Computed values

r²SCAN predicts that Li4SrN2 (lithium strontium nitride) (P42/mnm) has a magnetic moment per atom of 0.00 μB per atom.